binary-encounter-Bethe (BEB) theory on Hartree-Fock orbitals with an ωB97M-V threshold run on gaseous SiMe2(OMe)2, name: dimethoxydimethylsilane (remark: this method missed its lab check) finished: peak value of the total electron ionisation cross-section Q_ion = 16.8 Å²
HSE06-D3(BJ)//r2SCAN+rVV10 run on 2×1-reconstructed 3C-SiC(001) surface, otherwise fully H-terminated, reaction BH3(g) → BH2* + H* (dissociative adsorption) at the two atoms of one dimer (bare Si and bare Si), surface supercell of 1.52 nm² (remark: not checked against measurements) finished: pre-reaction adsorption energy, negative when bound = -1.91 eV, reaction energy with the separated reactants as the zero of energy, to the product = -3.67 eV